DFT results

[DFT-r2SCAN] Ce₃Li₅S₈ in R3̄m: magnetization = 0.035 T, spin polarization ratio at the Fermi level = 100 %